Calculated properties

Calculations on V_O near the interfaces of a HfO$_{2}$/SiO$_{2}$ bilayer on Si(110) (in a-SiO$_{2}$, 2.5 Å from the Si(110)/SiO$_{2}$ interface (top Si face, interface 1), site bonded to 2 Si) with HISS (remark: one site in one model; one charge is only metastable; not converged with the cell's size; the same calculation in HSE06 missed its lab check) yield a trap energy E$_{T}$ − E$_{V}$ for the +2/+1 transition, referenced to the Si valence band of 1.58 eV, a trap energy E$_{T}$ − E$_{V}$ for the +2/0 transition, referenced to the Si valence band of -0.13 eV and a trap energy E$_{T}$ − E$_{V}$ for the +1/0 transition, referenced to the Si valence band of -1.84 eV. Calculations on a Si dangling-bond center with three Si-O back bonds near the interface of nitrided SiO$_{2}$ on (110)-oriented Si (6.1 angstroms inside the SiO$_{2}$ (amorphous) from interface 1) with HSE06 hybrid DFT (remark: one site in one model; one charge is only metastable; a lower electronic state wasn't relaxed; a little of the charge lies in the stack's own bands; has a partly filled orbital; this method missed its lab check) yield a trap energy E$_{T}$ − E$_{V}$ for the 0/-1 transition, referenced to the Si valence band of 2.06 eV, an E$_{CBM}$(Si) − ε(0/-1) of -0.94 eV, an E(0/-1) − E$_{V}$, with E$_{V}$ of amorphous SiO$_{2}$ of 5.63 eV and a trap depth below the conduction band of amorphous SiO$_{2}$, 0/-1 transition of 1.84 eV.